Calculations on the gas-phase protolysis of the zirconium complex Zr(N(CH$_3$)$_2$)4 by HI to give Zr(N(CH$_3$)$_2$)3I + HN(CH$_3$)$_2$ with ωB97X-D3(BJ) yield a length of the new zirconium–iodine bond in the first reaction product of 2.75 angstrom, a Mayer bond order between the newly bonded Zr and I atoms in the first product of 0.97, a first product's Hirshfeld charge on zirconium of 0.57 e, a length of the new hydrogen–nitrogen bond in the second reaction product of 1.01 angstrom and a Mayer bond order between the newly bonded H and N atoms in the second product of 0.98.